Calculated properties

1. CuI in Cmcm: revPBE E_form -0.04 eV atom⁻¹; vs experiment: CuI (F-43m): formation enthalpy -67.8 kJ/mol (298.15 K)
2. MgHgS2 in P-4m2: DFT (PBEsol) E_form -0.79 eV atom⁻¹
3. YAlN2 in P3m1: DFT (PBEsol) E_form -1.33 eV atom⁻¹
4. InCu2Sb in P-6m2: DFT (PBEsol) E_form -0.03 eV atom⁻¹
5. YScTa2O8 in P2: MS2 (remark: doubtful: it includes the strain energy of another functional's geometry) E_form -3.26 eV atom⁻¹
6. Zr2NbCN2 in I4mm: DFT (PBE) E_form -1.32 eV atom⁻¹
7. CaNiCl3 in Pm-3m: AM05 (remark: doubtful: it includes the strain energy of another functional's geometry) E_form -1.20 eV atom⁻¹
8. SrCd4 in I4/mmm: DFT (PBEsol) E_form -0.24 eV atom⁻¹
9. TiW2CN2 in P-6m2: r2SCAN meta-GGA E_form -0.87 eV atom⁻¹
10. ScAl2N3 in I-4m2: DFT (PBEsol) E_form -1.49 eV atom⁻¹
11. CaCu5-type LaCu5: PET-MAD-S 1.6 (machine-learned potential) E_form -0.16 eV atom⁻¹; vs experiment: formation enthalpy -0.131 eV/atom (298 K)
12. AlB2N2P in P3m1: BLYP E_form -0.78 eV atom⁻¹
13. BaAlGa in P-6m2: DFT (PBEsol) E_form -0.35 eV atom⁻¹
14. ScTi2B6 in R-3m: DFT (PBE) E_form -0.98 eV atom⁻¹
15. 3R-calcium digermanide: PET-OMAD-S (machine-learned potential) E_form -0.53 eV atom⁻¹
16. HfSnC2 in P-4m2: PET-MAD-S 1.6 (machine-learned potential) E_form 0.19 eV atom⁻¹